Computed values

initially bare TiN(100) with 1.4 O_N substitutions per nm², recoil ejection of Ti from the surface, single MD trajectory, 8.854 eV outward normal recoil of Ti (4 Ti-N, 1 Ti-O surface bonds, depth 0.20 Å below the top atom), cell area 0.71 nm², 0 K
functional: r2SCAN molecular dynamics
force pulling the Ti back (at 9.01 fs): 2.10 eV/Å
force pulling the Ti back (at 18.96 fs): 3.55 eV/Å
force pulling the Ti back (at 28.37 fs): 3.92 eV/Å
force pulling the Ti back (at 42.15 fs): 3.11 eV/Å
force pulling the Ti back (at 58.84 fs): 1.60 eV/Å
force pulling the Ti back (at 81.29 fs): 0.77 eV/Å